{"formula": "Hf5Zn", "sg": "P-62m", "xc": "DFT (PBEsol)", "remark": "without LO-TO splitting", "highest Γ-point phonon frequency [cm-1]": 151}